{"formula": "SiH adsorbed on the (10-12) facet of NbSi2 with Si as the terminating layer", "xc": "r2SCAN+rVV10//rev-vdW-DF2", "remark": "the same calculation in rev-vdW-DF2 missed its lab check", "formation energy referenced to gas-phase SiH4 and H2 [eV]": -0.78}
{"formula": "β-Si3N4(0001) with 6.0 NH2/nm² and 6.0 NH/nm²", "case": "band of the scissor of NH2 bonded to Si (6 modes per cell) at the reacting site before the step N-MoF5* + N2H4 → N-MoF4(NHNH2)* + HF (earlier: MoF6 binds at N-H and loses F as HF; one surface proton had also moved), simulation cell of 1.5 nm²", "xc": "GGA-PBEsol", "remark": "not checked against measurements; rough, from few k-points", "per-cell infrared absorption intensity summed over x and y in the surface plane [km/mol]": 51}